Computed values

crystal & system & functional & remark & net GPC (Ru, 200 °C) [atoms/nm²] & net GPC (Ru, 300 °C) [atoms/nm²] & net GPC (Ru, 400 °C) [atoms/nm²] \\
\hline
Ru thermal ALD process Ru(EtCp)2/O2 on Ru(10-11) & doses: 10 Pa for 2 s then 100 Pa for 10 s, with 5 s purges & a mean-field microkinetic model on rev-vdW-DF2 (worse than guessing on published processes) & this model missed its lab check; the model has no sink for the precursor's carbon, so any that stays limits growth; saturation is unsure, as dense layers rebuild the surface; self-limited growth & 0.89 & 1.3 & 1.4 \\